According to GGA-PBEsol, NaAlSe<sub>2</sub> in C2/c (-0.8% equibiaxial strain in (001)) (remark: without LO-TO splitting) has a highest optical phonon frequency at Γ of 409 cm-1. At the DFT-LDA level, Cs<sub>2</sub>AgCl in P4/mmm shows a hole eff. mass (directional harmonic avg.) of 0.383 m0. According to PBEsol+U, Zn<sub>2</sub>SnSiP<sub>4</sub> in I-4 has a calculated band-gap energy of 1.28 eV. According to GGA-PBEsol, Hf<sub>4</sub>IrAu in P4/mmm has an average DOS within approximately ±0.2 eV of the Fermi level of 0.504 states/eV per atom. At the rev-vdW-DF2 level, ZnP<sub>2</sub>Te in R3m shows a formation energy from the elements of 0.05 eV per atom. According to PET-OMat-S (machine-learned potential), ordered Ge<sub>0.25</sub>Si<sub>0.75</sub> in P2/m has an atomic volume of 21.1 Å³ per atom. At the r2SCAN meta-GGA level, Na<sub>3</sub>SrCa<sub>2</sub>AsSb<sub>2</sub> in Amm2 shows a hole eff. mass (directional harmonic avg.) of 0.319 m0, a maximum phonon frequency at Γ (simulation cell) of 221.8 cm-1 and a mixing energy relative to Na<sub>3</sub>Sr<sub>3</sub>AsSb<sub>2</sub> and Na<sub>3</sub>Ca<sub>3</sub>AsSb<sub>2</sub> in the P-62m structure of 1.860 meV/atom. At the GGA-PBEsol level, In2MnCdF6 in Fm-3m (using the In2MnZnF6 cell parameters) shows a lowest optical-branch frequency at the BZ center (negative for an imaginary mode) of -101.4 cm-1. According to r2SCAN meta-GGA, NbWMo<sub>4</sub> in P3m1 has a basal-plane resistivity due to electron-phonon scattering at 300 K of 4.906 uOhm cm, a phonon-limited electrical resistivity ρ<sub>c</sub> at 300 K of 4.966 uOhm cm, a λ of 0.292 and an electron mean free path (EMFP) at 300 K of 16.82 nm. At the DFT-LDA level, CuGaAl in P4/nmm (remark: doubtful: it includes the strain energy of another functional's geometry) shows an energy per atom referenced to the F-43m structure of 12.67 meV/atom. Experimentally, ZrO2 (cubic, Fm-3m) at ambient pressure has a thermal conductivity of 2 W/(m K) (ceramic). Experimentally, ZrO2 (phase not stated) at ambient pressure has a thermal conductivity of 2 W/(m K) (273 to 1473 K). According to PET-OMat-S (machine-learned potential), rutile-type ZrO<sub>2</sub> (under 8 GPa) has a lowest optical-branch frequency at the BZ center (negative for an imaginary mode) of 25.74 cm-1, a lattice thermal conductivity at 300 K, averaged over x, y and z of 15.94 W/m-K, a κ<sub>L</sub> perpendicular to c at 300 K of 14.12 W/m-K, a c-axis lattice thermal conductivity at 300 K of 19.56 W/m-K and a Tr(κ<sub>L</sub>)/3 at 300 K with zero isotopic mass variance of 16.12 W/m-K. According to WC, TiMoCN in I-4m2 has an average DOS within approximately ±0.2 eV of the Fermi level of 0.577 states/eV per atom. At the PBEsol+SOC level, Cu<sub>2</sub>NiPbO<sub>4</sub> in P2/m (fixed Cu<sub>2</sub>NiSnO<sub>4</sub> cell) shows an average DOS within approximately ±0.2 eV of the Fermi level of 0.141 states/eV per atom, a maximum site-projected spin moment of 1.450 Bohr magnetons and a maximum on-site orbital magnetic moment (absolute value) of 0.114 Bohr magnetons. At the GGA-PBEsol level, YSc<sub>5</sub>WO<sub>12</sub> in P1 (+1% equibiaxial strain in (001)) shows a calculated direct gap E<sub>g</sub>,dir of 3.300 eV. According to HSE06 hybrid DFT, Au<sub>4</sub>Ca<sub>4</sub>BiSb<sub>3</sub> in P-43m has an average DOS within approximately ±0.4 eV of the Fermi level of 0.042 states/eV per atom, a Voigt–Reuss–Hill shear modulus of 30.46 GPa, a VRH Young's modulus of 78.29 GPa, a maximum phonon frequency at Γ (simulation cell) of 202.8 cm-1, a mixing energy relative to AuCaBi and AuCaSb in the F-43m structure of 1.942 meV/atom and a Poisson's ratio from the Hill-averaged bulk and shear moduli of 0.285. According to SCAN, TaPd<sub>3</sub> in I4/mmm (fixed TaNi<sub>3</sub> cell) has an average DOS within approximately ±0.2 eV of the Fermi level of 0.262 states/eV per atom and a mean carrier speed at the Fermi energy of 6.692 10⁵ m/s.